At the r²SCAN with HSE06 band edges level, a Pt_{Al} center in Al7GaN8 in Cm (ordered-alloy cell, site 2a, N coordination number 4, mean interatomic distance to these N atoms 1.90 Å) (remark: spin-orbit coupling matters here, and is left out; less sure for a partly filled d or f shell; an unsure finite-size correction; the host's gap may be too narrow) shows a transition level above valence band (-2/-3) of 4.30 eV and a transition level below conduction band (-2/-3) of 0.93 eV.